First-principles data

According to DFT-PBEsol, BaCdCu2P2 (P-3m1) (on the lattice of BaMgCu2P2) has a density of states within about 0.2 eV of the Fermi level of 0.119 states/eV per atom.

According to MS-B86bl, TaPd6Zn (P4/mmm) (12 GPa) (remark: doubtful) has a density of states within about 0.2 eV of the Fermi level of 0.418 states/eV per atom.

At the DFT-PBEsol level, MnAl2Si (P63/mmc) shows a density of states within about 0.2 eV of the Fermi level of 0.435 states/eV per atom.

At the SCAN+rVV10 level, V4W4Sn (Imm2) shows a density of states within about 0.2 eV of the Fermi level of 0.915 states/eV per atom.

At the r²SCAN+D3(BJ) level, Hf2VS2Se4 (Cm) ((001) biaxial strain, ε = +1%) shows a density of states within about 0.2 eV of the Fermi level of 0.311 states/eV per atom, a spin polarisation near the Fermi level of 71.59 %, a largest spin moment on one atom of 1.387 μB, an energy relative to the unstrained cell of 1.381 meV/atom and a mean in-plane stress, positive in tension of 1.110 GPa.

According to WC, Ag (Fm-3m) (-0.75% biaxial strain in the (110) plane) has a density of states within about 0.2 eV of the Fermi level of 0.268 states/eV per atom and a mean Fermi velocity of 14.06 10⁵ m/s.

At the MS1 level, Pb2SnHgSe4 (P2/m) shows a density of states within about 0.2 eV of the Fermi level of 0.130 states/eV per atom.

At the DFT-HSE06 level, GdAu2Mg (Fm-3m) shows a density of states within about 0.2 eV of the Fermi level of 0.541 states/eV per atom, a spin polarisation near the Fermi level of -2.18 %, an elastic constant C11 of 105.3 GPa, an elastic constant C12 of 70.95 GPa, an elastic constant C44 of -5.55 GPa and a largest spin moment on one atom of 7.187 μB.

At the DFT (LDA) level, Ba2Pt4CuGe3 (P-4m2) (at the lattice parameters of Ba2Au4CuGe3) shows a density of states within about 0.2 eV of the Fermi level of 0.559 states/eV per atom.

At the MS1 level, NbFeAs (P-62m) (remark: not the ground state; doubtful: it relaxed to a cell whose proportions differ from the given one's by over 8%) shows a density of states within about 0.2 eV of the Fermi level of 0.611 states/eV per atom, a spin polarisation near the Fermi level of 28.71 % and a largest spin moment on one atom of 1.845 μB.

At the vdW-DF2 level, BaIr2Tl5 (Immm) (3 GPa) shows a density of states within about 0.2 eV of the Fermi level of 0.461 states/eV per atom.

According to rSCAN, Ta3B2 (P4/mbm) ((110) biaxial strain, ε = -1.5%) has a density of states within about 0.2 eV of the Fermi level of 0.245 states/eV per atom.